Ru(hfac)2(CO)2 adsorbed on Ru(0001) precovered with 3.8 NH per nm², 1.59 nm² cell, hfac: hexafluoroacetylacetonate / rev-vdW-DF2 / net atoms-in-molecules (AIM) charge of the adsorbate: -1.90 e / adsorbate-induced work function change: 0.63 eV / maximum harmonic vibrational wavenumber of the adsorbate: 3162 cm^-1
adsorbed RuCl3 on the mixed Ru/Si-terminated (110) surface of CsCl-type RuSi with a precoverage of 14.4 Si atoms per nm², 0.97 nm² of surface per periodic cell / rev-vdW-DF2 (remark: the surface itself rearranges; the layer rearranges into a higher form than its reference, and a lower one may exist; an adsorbed state may be short-lived) / net atoms-in-molecules (AIM) charge of the adsorbate: -2.46 e / adsorbate-induced work function change: 0.89 eV / maximum harmonic vibrational wavenumber of the adsorbate: 296 cm^-1
acac adsorbed on Ir(100), acac: acetylacetonate / rev-vdW-DF2 / net atoms-in-molecules (AIM) charge of the adsorbate: -0.69 e / Δφ on adsorption at 1.19 nm² per adsorbate: -0.70 eV / maximum harmonic vibrational wavenumber of the adsorbate: 3072 cm^-1
Rh(CH$_{2}$CHCH$_{2}$)(CO)$_{2}$ on CH$_{2}$CHCH$_{2}$-precovered Rh(111) (2.0 CH$_{2}$CHCH$_{2}$/nm²), simulation cell of 1.01 nm² in the surface plane / rev-vdW-DF2 / net atoms-in-molecules (AIM) charge of the adsorbate: -0.30 e / adsorbate-induced work function change: -0.04 eV / maximum harmonic vibrational wavenumber of the adsorbate: 3124 cm^-1
MoOCl adsorbate on the silicon-terminated (110) face of Mo$_{3}$Si already covered by 14.8 additional silicon atoms per square nanometer, simulation cell of 1.35 nm² in the surface plane / rev-vdW-DF2 (remark: an adsorbed state may be short-lived; the layer has a lower arrangement that the search missed) / net atoms-in-molecules (AIM) charge of the adsorbate: -1.10 e / adsorbate-induced work function change: 0.56 eV / maximum harmonic vibrational wavenumber of the adsorbate: 703 cm^-1
H(ads) on Al$_{3}$Ti(110) (Al termination, Br precoverage 8.6 nm⁻²), simulation cell of 1.4 nm² in the surface plane / rev-vdW-DF2 (remark: the surface itself rearranges; the layer rearranges into a lower form than its reference; the layer has a lower arrangement that the search missed; may include a further rebuilding of the surface) / net atoms-in-molecules (AIM) charge of the adsorbate: -0.76 e / adsorbate-induced work function change: 0.01 eV / maximum harmonic vibrational wavenumber of the adsorbate: 1489 cm^-1
pyridine adsorbed on bare tetragonal W2N(001), of the β-Mo2N type, molecular adsorption, coverage 0.68 nm⁻² / r2SCAN+rVV10 (remark: the surface is metastable, as it has a lower form) / net QTAIM charge of the adsorbate: -1.26 e / work function shift upon adsorption: -0.18 eV
CH3CH(CH3)NCC on the mixed cobalt/silicon-terminated CoSi2 (110) surface / rev-vdW-DF2 / net atoms-in-molecules (AIM) charge of the adsorbate: -2.58 e / Δφ on adsorption at 1.21 nm² per adsorbate: -0.47 eV / maximum harmonic vibrational wavenumber of the adsorbate: 3021 cm^-1
pyridine adsorbed on bare amorphous HfO2, molecular adsorption, coverage 0.84 nm⁻² / r2SCAN+rVV10 (remark: one small patch, and a learned potential made the glass) / net QTAIM charge of the adsorbate: 0.09 e / ΔE$_{vac}$ on adsorption: -1.26 eV
SiHCl3 adsorbed on bare Pd(111), coverage 0.95 per nm², intact / r2SCAN+rVV10 (remark: at best metastable, as a reacted form is lower in r2SCAN+rVV10) / net QTAIM charge of the adsorbate: 0.03 e / work function shift upon adsorption: -0.89 eV